DFT results

compound & case & functional & remark & result \\
\hline
gaseous Zn(SiCl3)Cl & - & PBE0-D3(BJ) & - & total dipole moment 0.57 D; orbital energy of the HOMO -8.55 eV; calculated HOMO/LUMO gap, ΔE_H-L 6.89 eV; ZPVE 19.7 kJ mol⁻¹; absolute entropy at 298 K (standard state) 400 J/(mol K); strongest IR band position (harmonic) 577 cm^-1 \\
ZnO & cobalt interstitial, in the lowest-energy configuration along its migration path & GGA-PBEsol & a rival form or path lies close; not checked against measurements & relaxation volume for q = +2, E_F at the VBM 13.7 Å³; relaxation volume at charge +2, Fermi level at the bottom of the conduction band 16.9 Å³ \\
bare Cu(111) & O atom (bonded to H and C, and to Cu of the surface) of intact adsorbed BuOH, coverage 1.14 per nm² & PBEsol ΔSCF on r²SCAN+rVV10 geometries & not checked against measurements & core-level O 1s binding-energy shift (relative to O bonded to H and C in gaseous BuOH, after adding the adsorbate-free surface's work function) -0.96 eV \\
complexation equilibrium [Mg(H2O)6]²⁺ + C2H4NO2⁻ ⇌ [Mg(C2H4NO2)(H2O)4]⁺ + 2 H2O in water & ligand, in any protonation state: glycinate & ωB97M-V/SMD//B3LYP-D4 with no outer waters & this method missed its lab check; the method's mean absolute error on like measurements is 8.1 log units & lg K for complex formation at 25 °C 8.7; standard Gibbs free energy of reaction at 25 °C -49.7 kJ mol⁻¹ \\
a free-standing (101) film of 5 cation layers cut from tetragonal (P42/nmc) HfO2 & indexed on a 3.6 × 3.6 × 5.2 Å cell, at +1.5% biaxial strain, bare & r²SCAN+rVV10 & not checked against measurements; it may have no barrier to the lower form; only metastable & average nearest-neighbour bond length in cation plane 1 counted inwards from the surface (mean of upper and lower faces) 2.113 angstrom; average nearest-neighbour bond length in cation plane 2 counted inwards from the surface (mean of upper and lower faces) 2.130 angstrom; average nearest-neighbour bond length in cation plane 3 counted inwards from the surface (mean of upper and lower faces) 2.141 angstrom \\
Ga-doped tetragonal (P42/nmc) Hf0.5Zr0.5O2 with Ga on 6.25% of cation sites and compensating vacancies on 1.56% of O sites & epitaxially strained to the (111) plane of the polar phase at +1% biaxial strain, in its own lowest-energy orientation, single Hf15Zr15Ga2O63 SQS & r²SCAN & not checked against measurements; the tetragonal cell is distorted, and is tetragonal only on average & tr(ε_∞)/3 4.81 \\
a-InGaZnO4 (cooling rate 270 K/ps) & Ga atom (bonded to 4 O at 1.83 to 1.86 Å), non-defective cell, melt-quench realization 3 & r²SCAN with semicore states & such values missed their lab check; a learned potential made the glass & quadrupole interaction constant C_Q of the ⁷¹Ga nucleus 10.0 MHz \\
a 5-atom Ag cluster on monolayer WS2 & lowest form found, unreacted with the surface & r²SCAN+rVV10 & this method missed its lab check; the flat form isn't level & binding energy per atom relative to isolated adatoms (positive = bound) 1.04 eV; detachment energy of one atom to an isolated adatom 1.41 eV; per-atom energy with the bulk metal as zero 1.42 eV; average binding energy per atom of the supported cluster, free-atom reference (positive = bound) 1.75 eV; ΔE of fission into supported clusters of size 3 and 2 1.70 eV \\
Ag & substitutional iron & RPBE & a doubtful electronic state & solute local moment 3.1 μB; defect-induced magnetic moment change ΔM 3.1 μB \\
vacancy on an inner site of S in free-standing monolayer TiS3 & - & dielectric-dependent range-separated hybrid r²SCAN & a charge is only barely stable & most stable charge state for E_F at midgap 1 e; q_max (stable charge states) 2 e; q_min (stable charge states) 0.00 e \\
dissociative attachment process e + ZrH2Cl2 → Cl⁻ + ZrH2Cl in the gas phase & - & r²SCAN-D4//ωB97X-D3(BJ) & not checked against measurements; a structure keeps a stray imaginary mode & 0 K thermochemical limit for the reaction 1.67 eV \\
bare Cu(111) vs. β-Si3N4(0001), σ(OH) = 6.0 nm⁻², σ(NH) = 6.0 nm⁻² & initial uptake of dichlorobis(cyclopentadienyl)hafnium with no inhibitor, at 10 Pa precursor & transition-state theory on optB88-vdW//r²SCAN+rVV10 (no better than guessing on published processes) & r2SCAN+rVV10 missed its lab check on sticking probabilities; first steps on ideal surfaces, not a film's selectivity; the limits are for a further step that takes 1 s or no time; the slab has a lower form; this approach missed its lab check on selectivity; uptake on Cu(111) may be too high; uptake on hydroxylated Si3N4 may be too low & lower bound of log10 of the Cu(111)-to-hydroxylated-Si3N4 uptake-rate ratio at 150 °C -5.1; lower bound of log10 of the Cu(111)-to-hydroxylated-Si3N4 uptake-rate ratio at 250 °C -6.4; lower bound of log10 of the Cu(111)-to-hydroxylated-Si3N4 uptake-rate ratio at 350 °C -5.5; upper-bound estimate of the decadic logarithm of the uptake-rate ratio of Cu(111) to hydroxylated Si3N4 at 150 °C 2.2; upper-bound estimate of the decadic logarithm of the uptake-rate ratio of Cu(111) to hydroxylated Si3N4 at 250 °C 1.7; upper-bound estimate of the decadic logarithm of the uptake-rate ratio of Cu(111) to hydroxylated Si3N4 at 350 °C 1.4 \\